DFT results

When rhombohedral CuGaO2 [R3m] is calculated with GGA-PBE, the ΔEf is -1.06 eV atom⁻¹.